With r2SCAN, calibrated, we obtain for Co8Sn (I4/mmm) (element: Sn) a δIS(¹¹⁹Sn) of 1.39 mm/s.